{"compound": "orthorhombic GaAl3Ge2O10", "space_group": "Pnn2", "method": "OFR2", "remark": "doubtful: it includes the strain energy of another functional's geometry", "E_form [eV/atom]": -2.37}
{"compound": "KAuCdS2", "space_group": "P2/c", "method": "DFT (PBEsol)", "E_form [eV/atom]": -0.69}
{"compound": "Ga4B2As3Sb3", "space_group": "P3m1", "method": "hybrid DFT (HSE06)", "remark": "doubtful: it includes the strain energy of another functional's geometry", "E_form [eV/atom]": 0.11}
{"compound": "triclinic AuPb2I7", "space_group": "P-1", "method": "DFT (r2SCAN)", "E_form [eV/atom]": -0.66}
{"compound": "tetragonal NiIr2Zr", "space_group": "P4/mmm", "method": "MS1", "remark": "doubtful: it includes the strain energy of another functional's geometry", "E_form [eV/atom]": -0.62}
{"compound": "trigonal RhAgRb2Cl6", "space_group": "P-3m1", "method": "PET-OMat-S+D3(BJ) (machine-learned potential)", "E_form [eV/atom]": -1.40}
{"compound": "monoclinic Sn2Hg2Ag4SOTe6", "space_group": "Cm", "method": "DFT (r2SCAN)", "E_form [eV/atom]": -0.23}
{"compound": "LaScIn", "space_group": "P4/nmm", "method": "DFT (PBEsol)", "E_form [eV/atom]": -0.35}